Simulation summary

## CoNiPbS4 (space group No. 8)
MACE-MPA-0 (machine-learned potential) results
remark: without LO-TO splitting
highest-frequency Γ mode without LO–TO splitting: 383 1/cm

## Ca3CdO4 (space group No. 65), ε_[100] = -1.5%, uniaxial
PBEsol results
remark: without LO-TO splitting
highest-frequency Γ mode without LO–TO splitting: 472 1/cm